First-principles data

Calculations on conduction electrons in Se₂Te [P3̄m1, #164] with r2SCAN + SOC (remark: The undoped crystal's own electrons and holes change the coefficient by 10 μV/K or more up to 10¹⁸ per cm³ at 300 K, up to 10¹⁹ at 600 K and up to 10²⁰ at 900 K, and the second set's often at heavier doping and lower temperature too. Those values, of which some even have their sign reversed, hang on the gap, and on giving electrons and holes the same relaxation time. r2SCAN usually makes a gap too narrow. HSE06 gives these bands a gap of 0.15 eV) yield a maximum S²σ/τ at 300 K of 6.0 ×10¹⁰ W/(m K² s), a maximum S²σ/τ at 600 K of 19 ×10¹⁰ W/(m K² s) and a maximum S²σ/τ at 900 K of 35 ×10¹⁰ W/(m K² s).
Calculations on PrTl [Pm3̄m, #221] with r²SCAN yield a TCR at 300 K of 0.34 % per K, a resistivity ρ at T = 77 K of 8.5 μΩ·cm, a ρ_wire (8 nm, 300 K, best of three axes) of 76 μΩ·cm, a current-weighted carrier mean free path ℓ (300 K) of 11 nm, a Drude scattering time τ at 300 K of 11 fs and a carrier thermal conductivity at 300 K according to the Wiedemann–Franz law of 19 W/mK.
Calculations on Ga₆LaPd [P4/mmm, #123] with r²SCAN yield an average on-site IFC (La) of 73 N/m, an average on-site IFC (Pd) of 136 N/m and an average on-site IFC (Ga) of 101 N/m.
With r2SCAN + SOC, we obtain for conduction electrons in C₃H₁₁AlOSi [C2/c, #15] a thermopower S with 1e+18 carriers/cm³ at 900 K of -645 μV K⁻¹, a thermopower S with 1e+19 carriers/cm³ at 900 K of -446 μV K⁻¹, a thermopower S with 1e+20 carriers/cm³ at 900 K of -251 μV K⁻¹ and a thermopower S with 1e+21 carriers/cm³ at 900 K of -69 μV K⁻¹.
Calculations on Ca₂Ga₂O₂Se₃ [P3̄m1, #164] with r2SCAN+rVV10 yield an average phonon frequency of the Ca atoms of 201 1/cm, an average phonon frequency of the Ga atoms of 194 1/cm, an average phonon frequency of the O atoms of 385 1/cm and an average phonon frequency of the Se atoms of 152 1/cm.
With r²SCAN, we obtain for La₂MnS₆Zr [P2₁/c, #14] (600 K) a frequency at which the normalised accumulated lattice thermal conductivity reaches 50% of 41 1/cm and a frequency at which the normalised accumulated lattice thermal conductivity reaches 90% of 135 1/cm.
Calculations on N₅Zr₆ [C2/m, #12] with r²SCAN yield a phonon energy ħω below which 50% of the resistivity ρ(77 K) arises of 20 meV.
In the lab, CoCl2 (R-3m) shows a refractive index of 1.51 (at 630 nm). With r2SCAN+U+rVV10 and HSE06, we obtain for CdCl2-type cobalt chloride an electronic contribution to the dielectric constant of 3.41, an ionic contribution to the dielectric constant of 2.03, an index of refraction (n) of 1.85, a refractive index anisotropy (Δn) of 0.192, a below-gap reflectance of 0.089 and an electronic polarizability of 6.67 Å³ per formula unit.
Calculations on CsLi2Cl3 [Pbcn] with r2SCAN+rVV10 yield an E_hull of 1 meV/atom, a cohesive energy E_c of 3.52 eV per atom and a theoretical density of 2.78 g/cm³.
With HSE06, we obtain for BiMg₃Sb [P1̄, #2] an electronic contribution to the dielectric constant of 9.49, an index of refraction (n) of 3.08, a refractive index anisotropy (Δn) of 0.014, a below-gap reflectance of 0.260 and an electronic polarizability of 26.6 Å³ per formula unit.
With r²SCAN, we obtain for AsBaCa₂Sb [P4mm, #99] (remark: signs depend on the cell's orientation) a SHG tensor component d31 of 22.2 pm/V and a SHG tensor component d33 of -6.92 pm/V.
Calculations on cristobalite-like germanium diselenide [I4̄2d, #122] with r²SCAN yield a fixed-lattice el-ph contribution to dE_g/dT at 300 K of -0.76 meV/K, a constant-volume zero-point band-gap renormalisation of -106 meV and an electron-phonon renormalization of the band gap at 300 K (fixed lattice) of -273 meV.
With r²SCAN, we obtain for rock-salt zirconium nitride [Fm3̄m, #225] (600 K) a third- to second-order force ratio F_3/F_2 in percent at classical thermal displacements of 19, a 4ph percentage of the scattering rate of heat-carrying modes of 41 and a wave-like tunneling share of κ_L in percent of 0.00.
With r2SCAN and r2SCAN+rVV10, we obtain for C₆H₆NO₆PZn [P2₁/m, #11] (remark: has imaginary modes) an electronic contribution to the dielectric constant of 2.80, an index of refraction (n) of 1.67, a refractive index anisotropy (Δn) of 0.293, a below-gap reflectance of 0.063, an electronic polarizability of 18.9 Å³ per formula unit and a highest LO frequency of the IR-active modes of 3566 1/cm.
With r²SCAN, we obtain for RbMgPO4 [Pnma] (remark: has imaginary modes) a wavenumber of the most imaginary phonon mode of -41 1/cm, an upper limit of the phonon spectrum of 1196 1/cm and a maximum longitudinal phonon frequency at the Gamma point of 1196 1/cm.
With r²SCAN, we obtain for CN₂O₄Pr₂Si [P1̄, #2] an upper limit of the phonon spectrum of 2130 1/cm, a maximum longitudinal phonon frequency at the Gamma point of 2130 1/cm, a first moment of the normalized phonon density of states of 473 1/cm, a Debye temperature from the first moment of the phonon density of states of 907 K, a widest phononic band gap of 716 1/cm and a zero-point energy of 88.0 meV/atom.